Computed values

1. CaFeOS (space group P21), +1.2% biaxial strain in the (100) plane: HSE06 Γ-point frequency of the computational cell's topmost phonon branch 576.2 1/cm, maximum site-projected spin moment 3.338 μ_B, E_strain 2.154 meV/atom, average of the two in-plane principal stresses (tension taken as positive) 1.619 GPa
2. Sr₂AgAuO₄ (space group C2/m): HSE06 CBM effective mass 1.00 m_0